r²SCAN run on ScMg2Pt intermetallic (Cmcm), (010)-oriented surface finished: specific surface energy = 0.9 J/m2
r2SCAN+rVV10 run on LiTaO2 (P63/mmc), (0001) surface (remark: may be polar) finished: specific surface energy = 2.4 J/m2
r²SCAN run on niobium phosphide (NbP) (I41md), (105)-oriented surface finished: specific surface energy = 2.3 J/m2
r2SCAN+rVV10 run on Gd3Mg3In2Pb (P-62m), (0001) surface finished: specific surface energy = 1.1 J/m2